Task: estimate the PBEsol + non-self-consistent spin-orbit coupling on rescaled r2SCAN geometries result for a free-standing 0.48 nm thick (10-10) film of Re (space group P63/mmc) (4 atomic layers, both faces Re-terminated and cut 0.80 Å above the next layer, 300 K, current along [0001]) (remark: not checked against measurements).
Answer: width-normalized ballistic conductance at ΔE_F = -0.2 eV 6.59 G₀/nm, width-normalized ballistic conductance at ΔE_F = -0.1 eV 6.00 G₀/nm, width-normalized ballistic conductance at ΔE_F = +0.1 eV 5.19 G₀/nm and width-normalized ballistic conductance at ΔE_F = +0.2 eV 6.48 G₀/nm